We ran GW (G₀W₀@PBEsol) on AgHS (Aem2) (+1.5% biaxial strain in the (100) plane, other dimensions held) and found that its calculated band gap is 3.18 eV.
When CdMg3S2Te2 (Pm) is calculated with PET-MAD-S 1.6 (machine-learned potential), the B0 is 44 GPa.
When Hf3C2N (P-3m1) is calculated with MS-B86bl, the volume per atom is 12.2 A^3/atom.
When Cu2In (C2/c) is calculated with WC, the electronic density of states near the Fermi level (within about 0.4 eV) is 0.277 states/eV per atom.
We ran HSE on ScPtRhZn (I-4m2) and found that its lowest optical phonon frequency at Γ (imaginary shown as negative) is 143.1 cm⁻¹.
We ran r²SCAN on ordered AlP0.5As0.25Sb0.25 (Amm2) (+1.5% (001) biaxial strain) and found that its first-shell P bond distance (max.) is 2.459 Å and its strain component in the direction normal to (001) is -1.457 %.
We ran GGA-PBEsol on FePbF6 (Fm-3m) (remark: doubtful: the cells may be in different spin or electronic states, so their differences needn't come from the stated change; without LO-TO splitting) and found that its highest Γ-point phonon frequency is 475 cm⁻¹.
We ran MS0 on YMnFeSi2 (I-4m2) and found that its electronic density of states near the Fermi level (within about 0.4 eV) is 0.350 states/eV per atom, its near-EF spin polarization is -4.02 % and its largest single-site spin moment (m_max) is 2.935 Bohr magnetons.